## amorphous InGaZnO4 (cooled at 3 K/ps), O atom (bonded to 2 In, 1 Ga and 1 Zn; 2.55 Å from the defect) at an O vacancy holding two H (charge 0; as two H on metals; the missing O was bonded to 3 In and 1 Zn; nearest metals Zn at 1.9 Å, In at 2.2 Å, In at 2.2 Å, In at 2.3 Å and Ga at 3.1 Å)
r2SCAN results
remark: not checked against measurements; a learned potential made the glass; with the core hole its sign may differ
initial-state O 1s binding-energy shift (relative to its element's mean in the defect-free film): -0.38 eV
initial-state O 1s binding-energy shift (relative to the same atom without the defect): -0.04 eV